Calculated properties

crystal, symmetry, functional, "⟨d_NN⟩ (Ga site, 6-fold coordination) [Å]"
monoclinic ordered Ga₀.₇₅Al₀.₂₅N, C2/m, r²SCAN, 2.101
monoclinic Ga1 In2 N4 Sc1, Cm, r²SCAN, 2.200
monoclinic Ga1 O7 Sc1 Si2, C2, GGA-PBE, 2.031
monoclinic ordered Ga₀.₅Al₀.₅N, C2/m, r²SCAN, 2.079